Simulation summary

Q: What does LAK give for V_O in a TiN(001)/m-ZrO2(010)/TiN(001) stack (7.2 Å from the electrode's outer plane at interface 1, in the monoclinic ZrO2, at a site bonded to 3 Zr, 9.2×10¹³ per cm²) (remark: one site in one model)?
A: The charge state adopted at the electrode's Fermi energy is 0.00 e and the defect-induced gain in Bader electrons of the electrode is 0.07.

Task: estimate the PBE0-D3(BJ) result for the gas-phase reaction NbCl5(CO) → NbCl5 + CO (remark: not checked against measurements).
Answer: reaction enthalpy for bond cleavage at 298 K 36.6 kJ/mol and reaction entropy change at 298 K, 1 bar 143 J/(mol K)

Task: estimate the r2SCAN+rVV10 result for an O atom (in CO; bonded to C) of reacted tricarbonyl(2,3-dimethylbutadiene)ruthenium (split into C8H10O2Ru (on W) and CO (on W)) on bare W(110) (coverage 0.88 per nm²) (remark: other products may be lower).
Answer: bond distance R(O–C) 1.18 Å and z − z(top heavy atom of the adsorbate-free surface) 2.8 Å

Q: What does RPBE give for Co ad-cluster of 6 atoms on Ti(0001) (unreacted with the surface) (remark: the same calculation in r2SCAN+rVV10 missed its lab check; a larger cell may hold a lower, longer shape; the slab's magnetism may be an artefact; the heaped form may be barely stable, or a saddle; its magnetic state differs between methods)?
A: The energy of the heaped or upright form less the flat-lying form is 1.20 eV.

Task: estimate the harmonic transition-state theory on r2SCAN+rVV10//rev-vdW-DF2 result for AlHCl* ⟶ AlCl* + H* at the Al-terminated (110) facet of γ-phase TiAl (remark: the same calculation in rev-vdW-DF2 missed its lab check on barriers; no saddle was found on the path; the slab's lower magnetic state isn't used).
Answer: log10 k_fwd (s⁻¹) at 200 °C 12.7, log10 k_fwd (s⁻¹) at 300 °C 12.9, log10 k_fwd (s⁻¹) at 400 °C 13.1 and log10 of the reverse rate constant in s⁻¹ at 300 °C, per site at unit coverages 7.9

Task: estimate the LAK + Boltzmann transport with a constant mean free path result for NbRhP [Pnma] (r2SCAN structure, axes b < a < c) (remark: the same calculation in r2SCAN missed its lab check).
Answer: single-band carrier concentration at 295 K from the absolute value of the mean R_H 2.22 ×10²² cm⁻³ and ratio of Hall mobility to mean free path (in nm) at 295 K 1.71 cm² V⁻¹ s⁻¹

Q: What does ωB97M-V/C-PCM//B3LYP-D4 give for the oxidation of the Si-Si bond in the SiGeSn cluster model Si(SiH3)(SnH3)(OH)-SiH3 by aqueous H2O2 (3 further explicit waters, etchant at 1 mol/L, one-step oxidation) (remark: this method missed its lab check; a lower path may exist; probably too high, as this functional overestimates saddles with a long O-O bond)?
A: The effective activation Gibbs energy at 25 °C (maximum rise above the lowest preceding minimum, reactants included) is 142.9 kJ/mol and the log10 of the Eyring rate constant per bond (s⁻¹) at 25 °C and 1 M etchant is -12.2.

Q: What does optB88-vdW//rev-vdW-DF2 give for the reaction NbCl5(g) + 13/4 SiH3N(CH3)2(g) → NbSi2(s) + 5/4 SiCl4(g) + 13/4 CH3NCH2(g) + 13/2 H2(g) (remark: this method missed its lab check, putting depositions too far uphill)?
A: The electronic contribution to the reaction energy is 2.96 eV, the Gibbs free energy change at 200 °C for gaseous reactants and products each at 1 bar is -1.52 eV, the Gibbs free energy change at 300 °C for gaseous reactants and products each at 1 bar is -2.30 eV and the Gibbs free energy change at 400 °C for gaseous reactants and products each at 1 bar is -3.08 eV.

Q: What does LAK on r2SCAN geometries give for an O atom (bonded to 1 In, 1 Ga and 1 Zn at 1.82 to 2.28 Å) in a-InGaZnO4 (cooling rate 3 K/ps) (defect-free, quenched sample 8) (remark: such values missed their lab check; a learned potential made the glass; the sign means little, as η is near 1)?
A: The ¹⁷O quadrupole coupling constant (C_Q) is -3.43 MHz.

Q: What does DFT (r2SCAN) give for Au3Cd [Pm-3m] (remark: not checked against measurements)?
A: The squared Drude plasma energy is 76.3 eV².

Task: estimate the DFT (r2SCAN) result for layer-doped t-ZrO2 (P42/nmc, Ge cation fraction 12.5%, adjacent cation planes parallel to the polar phase's bc plane filled in succession) (stress-free, Zr28Ge4O64 cell) (remark: not checked against measurements).
Answer: smallest pseudocubic lattice constant 5.085 Å, length of the middle pseudocubic axis 5.091 Å and length of the longest pseudocubic cell edge 5.192 Å

Task: estimate the rev-vdW-DF2 on r2SCAN+rVV10 geometries result for the reaction Si-O + HF → Si-F + H-O of one molecule with one Si-O bond in low-density amorphous SiO2 (mean over 3 typical bonds) (remark: the same calculation in r2SCAN+rVV10 missed its lab check on reaction energies; the glass is a bond-switching model; at some sites the attacked bond doesn't fully break).
Answer: reaction energy relative to the gas-phase molecule and the pristine glass (negative = exothermic) 0.43 eV